Simulation summary

At the PBE level, V2Sn2S7Se (Cm) (spins ferromagnetic) shows a volume of 22.6 Å³/atom.